Calculated properties

vdW-DF-cx+SOC predicts that hexagonal CGaHfMn in P-6m2 (FM ordering) has a density of states within about 0.2 eV of the Fermi energy of 0.612 states/eV per atom, a maximum site-projected spin moment of 1.326 μ_B and a largest absolute orbital contribution to an atom's magnetic moment of 0.008 μ_B.
GGA-PBEsol gives body-centered cubic Ta a density of states within about 0.2 eV of the Fermi energy of 1.331 states/eV per atom, a mean carrier speed at the Fermi energy of 6.054 10⁵ m/s, a shear modulus (VRH average) of 70.37 GPa, a Young's modulus (Voigt–Reuss–Hill average) of 189.8 GPa, a ΔE (vs. Pm-3n phase) of -38.53 meV/atom and a polycrystalline Poisson's ratio ν (Hill average) of 0.349. When it is measured, the shear modulus is 70 GPa, the Young's modulus is 190 GPa (wire, 0.08 mm diameter) and the Poisson's ratio is 0.342 (fiber).
GGA-PBEsol gives monoclinic FeMn5 in Cm (under biaxial strain of +1.6% in the (100) plane) a density of states within about 0.2 eV of the Fermi energy of 1.254 states/eV per atom, an elastic strain energy of 8.965 meV/atom and a direction-averaged in-plane stress σip (positive for tension) of 8.311 GPa.
r²SCAN gives Ag7Cu3 in C2/m a density of states within about 0.2 eV of the Fermi energy of 0.259 states/eV per atom.
r²SCAN gives tetragonal Al4Mo3 in I4/mmm (fixed Fe3Al4 cell) a density of states within about 0.2 eV of the Fermi energy of 0.597 states/eV per atom, a shear modulus (VRH average) of 106.4 GPa, a Young's modulus (Voigt–Reuss–Hill average) of 285.2 GPa, an elastic stiffness coefficient c11 of 355.0 GPa, an elastic stiffness coefficient c12 of 296.6 GPa and an elastic stiffness coefficient c13 of 230.9 GPa.
r²SCAN gives orthorhombic B4Cu2Mo in Immm (ε_[010] = +1.5%, uniaxial) a density of states within about 0.2 eV of the Fermi energy of 0.538 states/eV per atom, an elastic strain energy of 1.418 meV/atom and a uniaxial normal stress (compression negative) of 3.587 GPa.
GGA-PBEsol predicts that trigonal Au2Rh7 in P-31m has a density of states within about 0.2 eV of the Fermi energy of 1.693 states/eV per atom.
HSE predicts that monoclinic AgCu3 in C2/m has a density of states within about 0.2 eV of the Fermi energy of 0.218 states/eV per atom and a mean carrier speed at the Fermi energy of 13.56 10⁵ m/s.
r²SCAN+D3(BJ) gives trigonal S5TeVW2 in P3m1 a density of states within about 0.2 eV of the Fermi energy of 0.168 states/eV per atom, a spin polarization near the Fermi level of -61.74 %, a shear modulus (VRH average) of 37.20 GPa, a Young's modulus (Voigt–Reuss–Hill average) of 90.68 GPa, an elastic stiffness coefficient c11 of 209.6 GPa and an elastic stiffness coefficient c12 of 43.34 GPa.
optB88-vdW gives Ti2SbBi in R-3m a density of states within about 0.2 eV of the Fermi energy of 0.943 states/eV per atom and a mean carrier speed at the Fermi energy of 2.233 10⁵ m/s.
r²SCAN predicts that Rh7Al in Fm-3m (-0.75% biaxial strain in the (001) plane) has a density of states within about 0.2 eV of the Fermi energy of 0.935 states/eV per atom, an elastic strain energy of 2.131 meV/atom and a direction-averaged in-plane stress σip (positive for tension) of -3.154 GPa.
GGA-PBEsol predicts that WGeO4 in P4/mmm (at 12 GPa) has a density of states within about 0.2 eV of the Fermi energy of 0.502 states/eV per atom.
r²SCAN gives rhombohedral CPbSi8 in R3m (remark: doubtful) a density of states within about 0.2 eV of the Fermi energy of 0.179 states/eV per atom.
GGA-PBEsol predicts that monoclinic ordered PbZn0.5Hg0.5Te2 in P2/m has a density of states within about 0.2 eV of the Fermi energy of 0.277 states/eV per atom.
r²SCAN gives L12 TiAl3 in Pm-3m (-2% uniaxial strain along [110]) a density of states within about 0.2 eV of the Fermi energy of 0.545 states/eV per atom, a mean carrier speed at the Fermi energy of 5.385 10⁵ m/s, an elastic strain energy of 4.301 meV/atom and a uniaxial normal stress (compression negative) of -4.544 GPa.
GGA-PBEsol predicts that Sc3CoPt2 in P4/mmm has a density of states within about 0.2 eV of the Fermi energy of 0.592 states/eV per atom, a spin polarization near the Fermi level of -3.64 % and a maximum site-projected spin moment of 0.594 μ_B.